Calculated properties

r2SCAN gives vacancy-mediated migration of Ru in dinickel silicide [No. 62] (substitutional on the Ni site, paired with a Ni vacancy, b < a < c setting) a Bader charge of Ru (at the transition state) of -0.84 e, a magnetic moment of Ru (at the transition state) of 0 μB, a relaxation volume (at the transition state) of 1.3 Å³, a shortest Ru-Si distance (at the transition state) of 2.27 Å and a shortest Ru-Ni distance (at the transition state) of 2.57 Å.
r2SCAN predicts that Ru on Au's site in AuAl2 [Fm-3m] has a Bader charge of Ru of -4.71 e, a magnetic moment of Ru of 0 μB, a relaxation volume of -1.9 Å³ and a shortest Ru-Al distance of 2.50 Å.
r2SCAN predicts that Ru migration by the vacancy mechanism in NiAl [Pm-3m] (starting from Ru on Al's site and a vacancy of Al, whose lowest pair has Ru moved to Ni's site) has a Bader charge of Ru (at the transition state) of -0.70 e, a magnetic moment of Ru (at the transition state) of 0.54 μB, a relaxation volume (at the transition state) of 0.9 Å³, a shortest Ru-Ni distance (at the transition state) of 2.50 Å and a shortest Ru-Al distance (at the transition state) of 2.65 Å.
r2SCAN predicts that a Ru-for-Cu substitution (RuCu) in copper dialuminide [No. 140] (theta-phase crystal structure, 96 atomic sites per supercell) has a Bader charge of Ru of -3.87 e, a shortest Ru-Cu distance of 2.51 Å, a displacement of Ru off the lattice site of 0.00 Å, a coordination number of Ru of 10, a relaxation volume of 4.0 Å³ and an isotropic value of the elastic dipole tensor of 2.9 eV.
r2SCAN on r2SCAN+rVV10 geometries gives a Ru atom (in ORu; bonded to O, and to 2 Ta of the surface) of reacted RuO4 (split into ORu (on Ta) and 3 × O (on Ta)) on clean Ta(110) (surface coverage 0.81 nm⁻²) (remark: other products may be lower) a Bader charge of Ru (ground state) of -0.24 e, a Bader charge of Ru (with the core hole, counting its charge) of -0.31 e and an adsorbate's gain of Bader electrons with the core hole (which overstates the charge transfer) of 1.02.
r2SCAN gives an extra Ru atom in amorphous GeO2 (charge +1, mean over cells) (remark: a learned potential made the glass) a Bader charge of Ru (at the start of migration) of 1.27 e, a net spin moment (at the start of migration) of 1 μB, a distance from Ru to its nearest atom (at the start of migration) of 1.96 Å and a strain energy of the glass (at the start of migration) of 4.86 eV.
r2SCAN predicts that interstitial Ru in amorphous GeSe (total charge 0, sample mean over the set of cells) (remark: a learned potential made the glass) has a Bader charge of Ru (at the start of migration) of -0.06 e, a net spin moment (at the start of migration) of 0.0 μB, a distance from Ru to its nearest atom (at the start of migration) of 2.40 Å and a strain energy of the glass (at the start of migration) of 1.87 eV.
r2SCAN gives Ru on Si's site in TiSi2 [Cmcm] (the lowest of the inequivalent sites) a Bader charge of Ru of -1.00 e, a magnetic moment of Ru of 0 μB, a relaxation volume of 2.6 Å³, a shortest Ru-Si distance of 2.47 Å and a shortest Ru-Ti distance of 2.59 Å.
r2SCAN on r2SCAN+rVV10 geometries gives a surface Ru atom (bonded to 9 Ru, and to C of the adsorbate; 0.2 Å above the adsorbate-free surface's top heavy atom; one of 2 alike) beside the adsorbed product of the step W(CO)6 → W(CO)5* + CO* on clean Ru(0001) (surface coverage 0.99 nm⁻²) (remark: the product may have lower forms) a Bader charge of Ru (ground state) of 0.10 e, a Bader charge of Ru (with the core hole, counting its charge) of -0.19 e and a range of the initial-state Ru 3d5/2 shifts over the like atoms (highest less lowest) of 0.06 eV.